Calculated properties

formula & space group & theory & energy of formation [eV per atom] \\
\hline
TaNbC & P3m1 & PBE & -0.61 \\
Al8Te3Se3S2 & Pm & PBE+D3(BJ) & -0.54 \\